Computed values

Within SCAN, RaSr2Pb6As6 in P-31m (remark: doubtful: it includes the strain energy of another functional's geometry) is found to have an enthalpy of formation of -0.47 eV atom⁻¹.

Within r2SCAN+rVV10, Nb4CrMoB4 in P4/m is found to have an enthalpy of formation of -0.70 eV atom⁻¹.

Within DFT-PBEsol, Ba2Ca2ZnCd in Amm2 is found to have an enthalpy of formation of -0.15 eV atom⁻¹.

Within DFT-r2SCAN, Fe2Rh3Pt2Ni in Pmm2 is found to have an enthalpy of formation of -0.09 eV atom⁻¹.

Within WC, LaZnPO in R-3m, #166 (remark: doubtful: it includes the strain energy of another functional's geometry) is found to have an enthalpy of formation of -1.99 eV atom⁻¹.

Within LAK, MgHfCo2 in Fm-3m, #225 is found to have an enthalpy of formation of -0.03 eV atom⁻¹.

Within DFT-r2SCAN, Mg2Mn2S3Te in R3m is found to have an enthalpy of formation of -1.15 eV atom⁻¹.

Sc5Bi4Se in Immm was studied in DFT-PBEsol, where its enthalpy of formation equals -0.90 eV atom⁻¹.

Au3AlSbP in P21/m, #11 was studied in DFT-PBEsol, where its enthalpy of formation equals -0.09 eV atom⁻¹.

Within SevenNet-l3i5 (machine-learned potential), Pb2Ti2O5 in P4/mmm is found to have an enthalpy of formation of -2.06 eV atom⁻¹.

Within DFT-PBEsol, RbOsF6 in R-3m, #166 (remark: doubtful: two programs disagree under PBEsol) is found to have an enthalpy of formation of -2.17 eV atom⁻¹.

Within DFT-PBEsol, Pd3Ag2Pb in Cmmm, #65 is found to have an enthalpy of formation of -0.16 eV atom⁻¹.

CdSnMg2O4 in Pmm2, #25 was studied in rev-vdW-DF2, where its enthalpy of formation equals -1.76 eV atom⁻¹.

Ag2Se3 in R-3m was studied in r2SCAN+D3(BJ), where its enthalpy of formation equals 0.04 eV atom⁻¹.

Mn5Si2Al in I4/mmm, #139 was studied in vdW-DF-cx (remark: doubtful: it includes the strain energy of another functional's geometry), where its enthalpy of formation equals -0.26 eV atom⁻¹.

Within optB86b-vdW, ReSnS2Se2 in P-3m1, #164 (remark: doubtful: it includes the strain energy of another functional's geometry) is found to have an enthalpy of formation of -0.22 eV atom⁻¹.